Calculated properties

According to r²SCAN+rVV10, GaCsS3 [No. 14] has a ⟨q_Bader⟩(Cs) of 0.84 e, a ⟨q_Bader⟩(Ga) of 1.28 e and a ⟨q_Bader⟩(S) of -0.71 e.